SrSnO3 in Cmcm was studied in HSE06, where its enthalpy of formation equals -2.2 eV per atom.
Ag4 Al3 As8 In1 K8 in P222 was studied in r2SCAN+rVV10, where its magnetic moment equals 0.0 μ_B/atom.
Within r2SCAN, O1 Sc3 Zn1 in Pm-3m is found to have a magnetic moment of 0.0 μ_B/atom.
NiMn(BO3)2 in R-3 was studied in r2SCAN+U, where its dω/dP of the highest-frequency Γ-point mode equals 4.10 cm⁻¹ per GPa, its mode Grüneisen parameter γ_i for the highest zone-centre optical mode equals 0.58, its dω/dP of the highest Raman-active mode equals 4.10 cm⁻¹ per GPa, its minimum Grüneisen parameter of zone-center modes above 50 cm⁻¹ equals 0.01, its bulk modulus under hydrostatic pressure equals 177 GPa and its ω_max(Γ) without LO-TO splitting equals 1252 cm⁻¹.
Within HSE06, As4 Be1 Mg1 Si2 in I-4 is found to have a computed band gap E_g of 1.8 eV.
Cu2 Mg1 O4 in I41/a was studied in r2SCAN+U, where its V/N equals 10 Å³ per atom.
Within r2SCAN+rVV10, As2 Pd1 Se5 Tl2 in C2/c is found to have an enthalpy of formation of -0.3 eV per atom.
Within r2SCAN+rVV10, In3 O4 P1 in P63 is found to have an incompressibility of 23 GPa.